1. Si(111), with one H on each top Si atom, then modified (added H: 5.2 per nm²), recoil ejection of SiH3 from the surface, 3.931 eV center-of-mass recoil of SiH3 along the outward normal, with its Si atom 0.55 Å below the highest atom and 1 Si-Si bond to the substrate, cell area 1.15 nm², T = 0 K, one trajectory: r2SCAN molecular dynamics largest slab-atom displacement at the moment the ejected SiH3 comes clear 0.42 angstrom
2. β-Si3N4(0001) with 6.0 F and 6.0 NH per nm², recoil ejection of NH from the surface, kick along the outward normal to the group NH as a whole, which has 2 N-Si bonds to the surface and whose N lies 1.32 Å below the highest atom, 1.50 nm² cell at 0 K, one trajectory after a recoil of 12.06 eV: r2SCAN molecular dynamics largest slab-atom displacement at the moment the ejected NH comes clear 0.36 angstrom